Simulation summary

We ran ωB97M-V//PBE0-D3(BJ) on the gas-phase reaction Al(CH2CHCH2)(C2H5)2 → Al(CH2CHCH2)(C2H5) + C2H5 (remark: not checked against measurements) and found that its ΔrH(298 K) is 317.8 kJ/mol.

We ran r²SCAN+rVV10//PBE0-D3(BJ) on the gas-phase reaction Al(N(CH3)2)2(EtCp) → Al(N(CH3)2)2 + EtCp (remark: not checked against measurements) and found that its ΔrH(298 K) is 295.8 kJ/mol.

We ran ωB97M-V//ωB97X-D3(BJ) on the gas-phase oxidative addition Pt(acac)2 + H2 → PtH2(acac)2 (acac: acetylacetonate) (remark: this method missed its lab check on transition metals' reaction enthalpies) and found that its ΔrH(298 K) is 9.4 kJ/mol, its free enthalpy of reaction ΔrG at 100 °C and 1 bar is 47.0 kJ/mol, its free enthalpy of reaction ΔrG at 200 °C and 1 bar is 57.8 kJ/mol, its free enthalpy of reaction ΔrG at 300 °C and 1 bar is 68.9 kJ/mol and its free enthalpy of reaction ΔrG at 400 °C and 1 bar is 80.1 kJ/mol.

We ran ωB97M(2)//PBE0-D3(BJ) on the gas-phase reaction PH2(OiPr) → PH + iPrOH (remark: not checked against measurements) and found that its ΔH_rxn at 298 K is 221.6 kJ/mol.

When the gas-phase reaction Ga(NMe2) → GaH + MeN=CH2 is calculated with r²SCAN-D4//PBE0-D3(BJ) (remark: not checked against measurements), the ΔH_rxn at 298 K is 186.2 kJ/mol.

When H + MoCl4 → HCl + MoCl3 (abstraction, gas phase) is calculated with PBE0-D3(BJ)//ωB97X-D3(BJ) (remark: the same calculation in ωB97M-V missed its lab check on transition metals' reaction enthalpies), the ΔrH(298 K) is -88.4 kJ/mol.

We ran PW6B95-D3(BJ)//ωB97X-D3(BJ) on the vapor-phase oxidative addition (OA) step RhCl(CO)2 + H2 → RhH2Cl(CO)2 (remark: the same calculation in ωB97M-V missed its lab check on transition metals' reaction enthalpies; a species has a lower, rearranged form) and found that its ΔrH(298 K) is -19.1 kJ/mol.

When the gas-phase reaction W(O)HBr3 → WOBr2 + HBr is calculated with ωB97M(2)//PBE0-D3(BJ) (remark: not checked against measurements; a ground state's spin is unsure), the ΔH_rxn at 298 K is 165.2 kJ/mol.

When the gas-phase reaction Ir(MeCp)(CO)2 + NH3 → Ir(NH2)(CO)2 + MeCpH is calculated with CCSD(T)//PBE0-D3(BJ) (remark: not checked against measurements), the ΔH_rxn at 298 K is 156.7 kJ/mol.

We ran ωB97M(2)//PBE0-D3(BJ) on the gas-phase reaction PH2Br → PH + HBr (remark: not checked against measurements) and found that its ΔH_rxn at 298 K is 230.0 kJ/mol.

When the gas-phase reaction PhEt → cyclo[C(CH2)CHCHCHCHCH] + CH3 (PhEt: ethylbenzene) is calculated with PBE0-D3(BJ), the ΔrH(298 K) is 315.6 kJ/mol and the entropy change on reaction at a temperature of 298 K and a pressure of 1 bar is 158 J/(mol K).

When the gas-phase reaction AsH2(nPr) → AsH3 + propene is calculated with r²SCAN-D4//PBE0-D3(BJ) (remark: not checked against measurements), the ΔH_rxn at 298 K is 88.4 kJ/mol.

When the gas-phase reaction Si(OCH3)3(CH2CH2CH3) + Si(NH2)4 → Si(NH2)(OCH3)2(CH2CH2CH3) + Si(NH2)3(OCH3) (second reactant: a molecular model of an amino group; surface modeled: silicon nitride) is calculated with PBE0-D3(BJ)//ωB97X-D3(BJ) (remark: not checked against measurements), the ΔrH(298 K) is 0.3 kJ/mol.

We ran r²SCAN-D4//ωB97X-D3(BJ) on the gas-phase reaction Hf(MeCp)2(CH3)2 + cyclo[CH2SiH2CH2SiH2] → Hf(CH2SiH2CH2SiH2CH3)(MeCp)2(CH3) (second reactant: a molecular model of a carbosilane ring of two Si; surface modeled: a low-k organosilicate) (remark: not checked against measurements) and found that its ΔrH(298 K) is -105.8 kJ/mol.

When the gas-phase reaction Te(OtBu)2 + NH3 → Te(NH2)(OtBu) + tBuOH is calculated with CCSD(T)//PBE0-D3(BJ) (remark: not checked against measurements), the ΔH_rxn at 298 K is 12.7 kJ/mol.

We ran r²SCAN-D4//PBE0-D3(BJ) on the gas-phase reaction As(OMe)3 → AsH(OMe)2 + HCHO (remark: not checked against measurements) and found that its ΔH_rxn at 298 K is 136.4 kJ/mol.

We ran PBE0-D3(BJ) on the gas-phase reaction GaMe2(OiPr) + NH3 → GaMe2(NH2) + iPrOH (remark: not checked against measurements) and found that its ΔH_rxn at 298 K is 20.9 kJ/mol and its reaction entropy at a temperature of 298 K and a pressure of 1 bar is 25 J/(mol K).

We ran r²SCAN-D4//PBE0-D3(BJ) on the gas-phase reaction SiH2(NHtBu)2 + HF → SiH2F(NHtBu) + tBuNH2 (remark: not checked against measurements) and found that its ΔH_rxn at 298 K is -91.6 kJ/mol.

When the gas-phase reaction V(NEtMe)4 + HF → VF(NEtMe)3 + HNEtMe is calculated with r²SCAN-D4//PBE0-D3(BJ) (remark: not checked against measurements), the ΔH_rxn at 298 K is -85.1 kJ/mol.

We ran rev-vdW-DF2//PBE0-D3(BJ) on the gas-phase reaction Cl2 → 2 Cl (remark: not checked against measurements) and found that its ΔrH(298 K) is 265.1 kJ/mol.

We ran CCSD(T)//PBE0-D3(BJ) on the gas-phase reaction AlHBr2 → AlHBr + Br (remark: not checked against measurements) and found that its ΔrH(298 K) is 421.6 kJ/mol.

When the gas-phase reaction Ir(Me-amd)(cod) + H2 → IrH(cod) + HMe-amd (Me-amd: N,N'-dimethylacetamidinato, cod: 1,5-cyclooctadiene) is calculated with CCSD(T)//PBE0-D3(BJ) (remark: not checked against measurements), the ΔH_rxn at 298 K is 174.4 kJ/mol.

We ran r²SCAN-D4//PBE0-D3(BJ) on the gas-phase reaction GeMe3(vinyl) → GeHMe3 + C2H2 (remark: not checked against measurements) and found that its ΔH_rxn at 298 K is 176.1 kJ/mol.

We ran PBE0-D3(BJ)//ωB97X-D3(BJ) on the gas-phase reaction Hf(MeCp)2(CH3)2 + Si(NH2)4 → Hf(MeCp)2(CH3)(NH2) + Si(CH3)(NH2)3 (second reactant: a molecular model of an amino group; surface modeled: silicon nitride) (remark: not checked against measurements) and found that its ΔrH(298 K) is -34.4 kJ/mol.

We ran ωB97M(2)//PBE0-D3(BJ) on the gas-phase reaction AlH2(CH3) → AlH + CH4 (remark: not checked against measurements) and found that its ΔrH(298 K) is 107.8 kJ/mol.

When the gas-phase reaction Se(SiMe3)2 + H2O → Se(SiMe3)(OH) + SiHMe3 is calculated with PBE0-D3(BJ) (remark: not checked against measurements), the ΔH_rxn at 298 K is 198.1 kJ/mol and the reaction entropy at a temperature of 298 K and a pressure of 1 bar is 38 J/(mol K).

We ran PW6B95-D3(BJ)//ωB97X-D3(BJ) on the gas-phase protolysis SiBr4 + N2H4 → SiBr3NHNH2 + HBr and found that its ΔrH(298 K) is 6.5 kJ/mol.

We ran ωB97M-V//PBE0-D3(BJ) on the gas-phase reaction Al(CH3)F2 → AlF2 + CH3 (remark: not checked against measurements) and found that its ΔrH(298 K) is 366.4 kJ/mol.

When the gas-phase reaction Hf(iBu)4 → HfH(iBu)3 + Me2C=CH2 is calculated with r²SCAN-D4//PBE0-D3(BJ) (remark: not checked against measurements), the ΔH_rxn at 298 K is 115.8 kJ/mol.

We ran RPBE//PBE0-D3(BJ) on the gas-phase reaction Ru(tmm)(CO)3 → Ru(tmm)(CO)2 + CO (tmm: trimethylenemethane) (remark: the same calculation in ωB97M-V missed its lab check) and found that its ΔrH(298 K) is 163.9 kJ/mol.

We ran PBE0-D3(BJ) on the gas-phase reaction SeH(iBu) → SeH2 + Me2C=CH2 (remark: not checked against measurements) and found that its ΔH_rxn at 298 K is 76.3 kJ/mol and its reaction entropy at a temperature of 298 K and a pressure of 1 bar is 147 J/(mol K).

We ran ωB97M(2)//PBE0-D3(BJ) on the gas-phase reaction GaH2(OtBu) → GaH2(OH) + Me2C=CH2 (remark: not checked against measurements) and found that its ΔH_rxn at 298 K is 60.2 kJ/mol.